Simulation summary

TPSS gives o-hafnium oxide (space group Pca2₁) ((001) plane strained biaxially by -2%) a calculated direct band gap of 4.601 eV. As measured, unstrained HfO2 (phase not stated) has a smallest direct gap of 5.9 eV.
DFT-HSE06 predicts that SrIrZn₂ (space group R3m) ((0001) plane strained biaxially by -3%) has a density of states within about 0.2 eV of the Fermi energy of 0.293 states/eV per atom, a mean magnitude of the group velocity on the Fermi surface of 5.538 10⁵ m/s, a strain energy Es of 28.32 meV/atom and an avg. in-plane stress (+ = tension) of -6.797 GPa.